Simulation summary

Q: What does PBEsol give for Sc2Rh4IrP2 [P4/mmm]?
A: The formation energy is -1.0 eV per atom.

Task: estimate the HSE06+D3 result for Cs2AgScCl6 [Fm-3m].
Answer: formation energy -2.1 eV per atom

Q: What does r²SCAN give for AgScSeS [F-43m]?
A: The formation energy is -1.3 eV per atom.

Q: What does r²SCAN give for Y₃ZrC₂H₄ [P3̄m1, #164]?
A: The formation energy is -0.7 eV per atom.

Q: What does r2SCAN+D4 give for beta-antimony(III) bromide?
A: The formation energy is -0.7 eV per atom.
Experiment gives SbBr3 (phase not stated) a formation enthalpy of -59.9 kcal/mol (298 K).

Q: What does r²SCAN give for Lu₃Pd₃GeAs₂ [P3m1, #156] (without spin polarization)?
A: The formation energy is -1.0 eV per atom.

Task: estimate the r²SCAN result for Mg₂GeS₂Cl₂ [P2₁/m, #11].
Answer: formation energy -1.5 eV per atom

Q: What does r2SCAN+rVV10 give for Y₂O₂IBr [P4mm, #99]?
A: The formation energy is -3.2 eV per atom.